Simulation summary

triclinic Hg<sub>2</sub>I<sub>4</sub>BrCl (space group No. 1) by SCAN+rVV10 → ΔH<sub>f</sub> -0.5 eV atom⁻¹